Calculated properties

formula & symmetry & functional & B_0 [GPa] \\
\hline
ordered Ba0.5Sr1.5Au2Sn & C2, #5 & PBEsol & 53 \\
ordered AlSb0.625As0.375 & R3, #146 & PBEsol & 57 \\